{"formula": "monoclinic MoCrO6", "sg": "Pm", "xc": "PBE+D3(BJ)", "min. optical phonon freq. at Γ (imag. as negative) [1/cm]": 70.04}
{"formula": "orthorhombic MgCd2SSe2", "sg": "Imm2", "case": "-3.6% biaxial strain in (001), no Poisson relaxation", "xc": "PBE", "min. optical phonon freq. at Γ (imag. as negative) [1/cm]": 34.80}
{"formula": "cubic Ba2ZnTeO6", "sg": "Fm-3m", "xc": "PET-OMAD-S (machine-learned potential)", "min. optical phonon freq. at Γ (imag. as negative) [1/cm]": 77.69}
{"formula": "CrB-type YSi", "sg": "Cmcm", "xc": "PBE", "min. optical phonon freq. at Γ (imag. as negative) [1/cm]": 146.7}
{"formula": "rhombohedral Al2AsSb", "sg": "R3m", "xc": "LDA", "min. optical phonon freq. at Γ (imag. as negative) [1/cm]": 60.56}
{"formula": "cubic Al3GaAs4", "sg": "P-43m", "xc": "PBEsol", "min. optical phonon freq. at Γ (imag. as negative) [1/cm]": 79.07}
{"formula": "rhombohedral TaNb2N3", "sg": "R32", "case": "(0001)-plane biaxial strain: -2%", "xc": "PBEsol", "min. optical phonon freq. at Γ (imag. as negative) [1/cm]": 254.2}
{"formula": "hexagonal TaTiAl6", "sg": "P-6m2", "xc": "PET-MAD-S 1.6 (machine-learned potential)", "min. optical phonon freq. at Γ (imag. as negative) [1/cm]": 65.35}
{"formula": "rhombohedral CoAl4", "sg": "R-3m", "xc": "SevenNet-0 (machine-learned potential)", "min. optical phonon freq. at Γ (imag. as negative) [1/cm]": 53.95}
{"formula": "trigonal TiSiC2", "sg": "P3m1", "xc": "PET-MAD-S 1.6 (machine-learned potential)", "min. optical phonon freq. at Γ (imag. as negative) [1/cm]": 236.1}
{"formula": "cubic Cd4Te3Se", "sg": "P-43m", "case": "+3% biaxial strain in (111), no Poisson relaxation", "xc": "Stillinger-Weber (force field)", "min. optical phonon freq. at Γ (imag. as negative) [1/cm]": 75.17}
{"formula": "MgZnO2", "sg": "P4/mmm", "case": "-3% biaxial strain in the (001) plane", "xc": "PET-OMat-S+D3(BJ) (machine-learned potential)", "min. optical phonon freq. at Γ (imag. as negative) [1/cm]": 175.3}
{"formula": "anti-CdI2-type disilver oxide", "case": "(0001)-plane biaxial strain: +3%", "xc": "PBEsol", "min. optical phonon freq. at Γ (imag. as negative) [1/cm]": 134.2}
{"formula": "orthorhombic W2MoO9", "sg": "Cmmm", "xc": "PET-OMat-S (machine-learned potential)", "min. optical phonon freq. at Γ (imag. as negative) [1/cm]": -326.5}
{"formula": "trigonal GaY2N3", "sg": "P3m1", "xc": "PBEsol", "min. optical phonon freq. at Γ (imag. as negative) [1/cm]": 54.99}
{"formula": "trigonal InAl2N3", "sg": "P3m1", "case": "(0001)-plane biaxial strain: -4.5%", "xc": "PBEsol", "min. optical phonon freq. at Γ (imag. as negative) [1/cm]": 95.14}
{"formula": "monoclinic InGaAlAs3", "sg": "Cm", "xc": "MACE-MPA-0 (machine-learned potential)", "min. optical phonon freq. at Γ (imag. as negative) [1/cm]": 47.03}
{"formula": "monoclinic PtNi5", "sg": "P2/m", "xc": "MACE-MPA-0 (machine-learned potential)", "min. optical phonon freq. at Γ (imag. as negative) [1/cm]": 94.60}
{"formula": "full-Heusler Co2CrSi", "xc": "PBE", "min. optical phonon freq. at Γ (imag. as negative) [1/cm]": 240.0}
{"formula": "monoclinic LaLuTa2O8", "sg": "C2", "xc": "MACE-MPA-0+D3(BJ) (machine-learned potential)", "min. optical phonon freq. at Γ (imag. as negative) [1/cm]": 94.24}
{"formula": "monoclinic Pd3PtGe2Sn2", "sg": "Pm", "xc": "SevenNet-l3i5 (machine-learned potential)", "min. optical phonon freq. at Γ (imag. as negative) [1/cm]": 58.65}
{"formula": "rhombohedral LiLaBr4", "sg": "R-3m", "xc": "PBE+D3(BJ)", "min. optical phonon freq. at Γ (imag. as negative) [1/cm]": -145.5}
{"formula": "CuPt-ordered Ga2PAs", "sg": "R3m", "case": "+2% biaxial strain in (0001), no Poisson relaxation", "xc": "MACE-MPA-0 (machine-learned potential)", "min. optical phonon freq. at Γ (imag. as negative) [1/cm]": 73.77}
{"formula": "alpha′-digallium trisulfide", "sg": "Cc", "xc": "r2SCAN", "min. optical phonon freq. at Γ (imag. as negative) [1/cm]": 73.84, "ε∞ (isotropic average)": 5.464, "static refractive index n(0) averaged over directions": 2.337, "lab value": "Ga2S3 (γ, F-43m): electronic permittivity = 5.8 (298 K, infrared reflectivity)"}
{"formula": "monoclinic Ge3Sn3N8", "sg": "Pm", "xc": "PET-OMat-S+D3(BJ) (machine-learned potential)", "min. optical phonon freq. at Γ (imag. as negative) [1/cm]": -84.57}
{"formula": "tetragonal RuNiGa2", "sg": "P4/mmm", "xc": "PET-OMat-S (machine-learned potential)", "min. optical phonon freq. at Γ (imag. as negative) [1/cm]": 114.5}
{"formula": "MnRhAsBi", "sg": "P3m1", "xc": "PET-OMat-S (machine-learned potential)", "min. optical phonon freq. at Γ (imag. as negative) [1/cm]": 118.0}
{"formula": "Ga3AlNSb3", "sg": "P3m1", "xc": "SevenNet-l3i5 (machine-learned potential)", "min. optical phonon freq. at Γ (imag. as negative) [1/cm]": -160.5}
{"formula": "AlInSb2", "sg": "P-4m2", "case": "+0.75% uniaxial strain along [001]", "xc": "PET-OMAD-S (machine-learned potential)", "min. optical phonon freq. at Γ (imag. as negative) [1/cm]": 52.27}
{"formula": "cubic barium zirconium oxide", "xc": "PET-OMAD-S (machine-learned potential)", "min. optical phonon freq. at Γ (imag. as negative) [1/cm]": 89.72}
{"formula": "rhombohedral InAsNi2O6", "sg": "R3", "xc": "PBEsol", "min. optical phonon freq. at Γ (imag. as negative) [1/cm]": 146.2}
{"formula": "Li3NiC4", "sg": "Immm", "xc": "PET-OMat-S (machine-learned potential)", "min. optical phonon freq. at Γ (imag. as negative) [1/cm]": 203.3}